Computed values

When an O atom (bonded to 4 In; 3.30 Å from the defect) at an O vacancy (charge +2; the missing O was bonded to 2 In and 1 Ga; nearest metals In at 2.0 Å, In at 2.3 Å, Ga at 2.5 Å, In at 3.1 Å and In at 3.4 Å) in a-InGaZnO (In:Ga:Zn = 2:1:1) is calculated with HSE06 on r²SCAN geometries (remark: such values missed their lab check; a learned potential made the glass; includes a lasting rearrangement of the glass), the ¹⁷O quadrupolar coupling constant C_Q is 1.95 MHz.
When the band of the O-H stretch of OH bonded to Si (the lower in wavenumber of 2 such; one mode per cell) at the reacting site after the step Zn-O-H* + HfCl4 → Zn-O-HfCl3* + HCl (earlier: ZnMe2 binds at O-H and loses Me as CH4, then H2O replaces the grafted group's Me with OH, releasing CH4) on α-cristobalite SiO2(101) with 4.9 single silanols per nm² (1.6 nm² cell) is calculated with r²SCAN+rVV10 (remark: the product may have lower forms), the average interatomic distance in the bonds that stretch is 0.965 Å and the bond-parallel Cartesian force constant k∥ between the two bonded atoms is 48.1 eV/Å².
When a 4-layer stack of GaSe in AbbA CaaC AccA CbbC stacking (sites lettered from the bottom, anions in capitals) is calculated with r²SCAN+rVV10 (remark: not checked against measurements), the binding energy per pair of adjacent layers is 15.02 meV/Å^2, the out-of-plane potential difference (top minus bottom, in vacuum) is 0.0 mV and the out-of-plane dipole moment per unit area P_2D (positive upward) is 0.000 pC/m.
We ran r2SCAN on an O vacancy near the interface of amorphous SiO2 on amorphous InGaZnO4 (2.2 Å into the amorphous InGaZnO4 from interface 2) (remark: one site in one model; one charge is only metastable; the glass itself may hold the carrier; includes a wider rearrangement of the stack; an unsure charge correction; a lower structure may be missing; the same calculation in HSE06 missed its lab check) and found that its (+2/0) charge transition level above the VBM of amorphous InGaZnO4 is 1.86 eV.
When Mo(C6H6)2 adsorbed on the Si-terminated Mo5Si3(110) surface is calculated with r²SCAN+rVV10//rev-vdW-DF2 (remark: the same calculation in rev-vdW-DF2 missed its lab check on binding energies), the ΔG of adsorption at 200 °C and a pressure of 10 Pa, harmonic adsorbate model is 0.06 eV, the ΔG of adsorption at 300 °C and a pressure of 10 Pa, harmonic adsorbate model is 0.30 eV and the ΔG of adsorption at 400 °C and a pressure of 10 Pa, harmonic adsorbate model is 0.54 eV.
When Al(C2H5)2(dmap) adsorbed on Al/Cu-terminated θ-CuAl2(101) (dmap: 1-dimethylamino-2-propoxide) is calculated with rev-vdW-DF2, the Al–O bond length in the adsorbate is 1.93 Å, the C–O bond length in the adsorbate is 1.45 Å and the longest C–N bond in the adsorbed species is 1.50 Å.
We ran r2SCAN on Si diffusion along the Σ13 (510)[001] symmetric tilt grain boundary in fcc Al (remark: this method missed its lab check) and found that its substitutional silicon energy relative to the most stable silicon state there is 0.00 eV, its energy of substitutional Si paired with an Al-site vacancy, relative to the lowest-energy Si state there is 0.22 eV and its energy of interstitial or interstitialcy Si above the most favourable Si configuration there is 0.14 eV.
When a surface Ta atom (bonded to 3 N, and to 2 O and C of the adsorbate; 0.1 Å above the adsorbate-free surface's top heavy atom) beside reacted HCOOH (split into CH2O (on Ta) and O (on Ta)) on bare θ-TaN(0001), ending in Ta (θ = 1.12 nm⁻²) is calculated with r²SCAN on r²SCAN+rVV10 geometries (remark: the surface is metastable, as it has a lower form; other products may be lower), the ground-state Bader charge of Ta is 1.42 e and the Bader charge of Ta with the core hole (hole charge included) is 0.87 e.
When the band of the antisymmetric Al-C stretch of CH3 bonded to Al (one mode per cell) at the reacting site after the step O-SiMe3* + AlMe3 → O-AlMe2* + SiMe4 (earlier: SiMe3(NMe2) binds at O-H and loses NMe2 as HNMe2) on hydroxylated α-Al2O3(0001) surface with 15.3 bridging OH groups per nm² (A_cell = 1.4 nm²) is calculated with PBEsol (remark: the product may have lower forms), the average interatomic distance in the bonds that stretch is 2.001 Å.
We ran r2SCAN on an In atom (bonded to 5 O and 1 H; to 5 O without the defect; 1.87 Å from the defect) at interstitial H (charge -1; as H on metal; nearest metals Ga at 1.7 Å, In at 1.9 Å, Zn at 2.8 Å, Zn at 2.9 Å and Zn at 3.2 Å) in a-InGaZnO (In:Ga:Zn = 1:1:2) (remark: such values missed their lab check, which had only other elements; a learned potential made the glass; usually not the lowest form at this charge; the sign means little, as η is near 1) and found that its indium-115 quadrupolar coupling C_Q is -247 MHz and its electric-field-gradient (EFG) asymmetry η is 0.93.
We ran PBEsol on HSE06 geometries on the C_O–Sn_Ga pair in β-gallium oxide (charge 0, spin 1/2, on the Ga site with 6 O at a mean 2.00 Å and the O site with 3 Ga at a mean 1.87 Å, about Cs symmetry, nucleus: O with 3 Ga at 1.84 to 1.97 Å, 2.95 Å from the atom with the most spin) (remark: this charge is never the stable one) and found that its ¹⁷O A_iso is -13.6 MHz, its ¹⁷O dipolar hyperfine coupling T (A∥ = a_iso + 2T) is -5.82 MHz, its ¹⁷O quadrupole coupling constant is 6.37 MHz and its atomic spin population (Voronoi partitioning) is 0.041 electrons.
When SrF2 (strontium fluoride) (Fm-3m) (cubic fluorite, shear plane (001), shear direction [110], all other σij = 0) is calculated with r2SCAN, the true shear stress τ at γ = 21% is 5.79 GPa.
We ran r2SCAN on grain-boundary diffusion of F along the Σ11 (113)[1-10] symmetric tilt boundary of fcc Ir (remark: this method missed its lab check) and found that its Q = E_f + Em along [1-10] (E_f = 0 if no defect must form) is 2.78 eV, its Q = E_f + Em along [33-2] (E_f = 0 if no defect must form) is 3.53 eV, its activation energy difference relative to bulk diffusion, along the easiest direction is -0.16 eV and its activation energy in the easiest direction minus the bulk value, plus the segregation energy is -1.39 eV.
We ran LDA on cubic zinc-blende AlN with 4.17% of the cations substituted by Zn and 4.17% by Sn (cell and ions relaxed to zero stress, single Al44Zn2Sn2N48 SQS cell) (remark: not checked against measurements) and found that its a is 4.372 Å.
When the band of the Mo-Cl stretch of Cl bonded to Mo (one mode per cell) at the reacting site before the step MoO2Cl* → MoO2* + Cl* (earlier: MoO2Cl2 dissociates at its bond to Cl) on Ge(100)-p(2×2) (clean, buckled dimers) (A_cell = 1.3 nm²) is calculated with rev-vdW-DF2, the average interatomic distance in the bonds that stretch is 2.273 Å.
When a V_O–H complex near the a-Al2O3/β-Ga2O3(-201) interface (in the amorphous Al2O3, 3.1 Å away from interface 1) is calculated with r2SCAN (remark: one site in one model; shallow levels aren't counted; the passivant doesn't stay bonded at the defect; includes a wider rearrangement of the stack; its depth differs with its charge), the preferred charge state for Fermi level at VBM (β-Ga2O3) is 3 e and the preferred charge state for Fermi level at CBM (β-Ga2O3) is 1 e.